Simulation summary

| Formula | Space group | Case | Theory | Remark | Result |
|---|---|---|---|---|---|
| intermetallic HfNbMn$_2$(110) slab | Fm$\bar{3}$m, No. 225 | 4.3 Å film | DFT-HSE06 | - | calculated band gap 0.00 eV |
| potassium aluminum sulfide KAlS$_2$ | C2/c, No. 15 | - | DFT-PBEsol | - | bulk modulus K 18 GPa |
| aluminum bismuth selenide AlBiSe | P2$_1$/m, No. 11 | two-dimensional crystal, 1 layer | rVV10 | - | cleavage energy 0.32 J m-2 |
| intermetallic Pd$_5$Ag | C2/m, No. 12 | - | DFT-PBEsol | - | calculated band gap 0.00 eV |
| tin dioxide (SnO$_2$) | Pnma, No. 62 | (001) surface, 11.3 Å film | PBEsol+D3 | doubtful: it includes the strain energy of another functional's geometry | surface energy σ 0.90 J m-2 |
| AlGa$_6$N$_3$P$_4$ | R3m, No. 160 | neutral P vacancy (site 1 of 4), 42-atom cell, from the pure elements | OFR2 | doubtful: it includes the strain energy of another functional's geometry | formation energy 2.29 eV |
| yttrium platinum telluride Y$_5$PtTe$_4$ | Fmmm, No. 69 | Lu atom occupying an Y lattice site (next to 6 Te), 1 in 15 | PET-OMat-S (machine-learned potential) | - | substitution energy 0.44 eV |
| GeNi$_2$SiTi$_2$(010) slab | Pmc2$_1$, No. 26 | 14.0 Å film | r2SCAN+rVV10 | - | density of states N(E) averaged over approximately E$_F$ ± 0.2 eV 0.605 states/eV per atom |
| intermetallic Co$_4$CuAl$_5$ | P4/mmm, No. 123 | - | DFT-PBEsol | without LO-TO splitting | maximum zone-center phonon frequency (no LO-TO splitting) 412 1/cm |
| nickel germanide Ni$_5$Ge | - | (100)-oriented slab, about 11 Å thick | PBEsol+DMFT | - | calculated band gap 0.00 eV |
| intermetallic Ag$_7$Cu$_2$(100) slab | C2/m, No. 12 | 8.6 Å film | DFT-r2SCAN | - | calculated band gap 0.00 eV |
| tin mercury sulfide Sn$_2$HgS$_3$ | I4/mmm, No. 139 | (001) surface, 17.7 Å film | DFT-r2SCAN | - | density of states N(E) averaged over approximately E$_F$ ± 0.2 eV 0.110 states/eV per atom |
| monoclinic sodium hydroxide | - | neutral H vacancy, 24-atom cell | DFT-r2SCAN | doubtful | maximum local spin moment 0.721 μB |
| ScRh4 | I4/m | (110) surface, 4.3 Å film | rev-vdW-DF2 | - | vacuum work function 4.85 eV |
| intermetallic TiAuAl(110) slab | F$\bar{4}$3m, No. 216 | 8.5 Å film | DFT-r2SCAN | - | mean nearest-neighbour (NN) spacing 2.564 Å; film thickness t from the outermost nuclear positions 6.411 Å; minimum atomic pair distance r$_{min}$ 2.520 Å |
| LuNaPo$_2$(11$\bar{2}$0) slab | R$\bar{3}$m, No. 166 | 6.6 Å film | DFT-PBEsol | - | surface energy σ 0.60 J m-2 |